monoclinic GdSiO [No. 12] (-1% uniaxial strain along [11-20]) was studied in HSE06, where its computed bandgap equals 1.09 eV. trigonal Zn2NaRbP2 [No. 164] was studied in GW (G0W0@HSE06), where its computed bandgap equals 1.85 eV.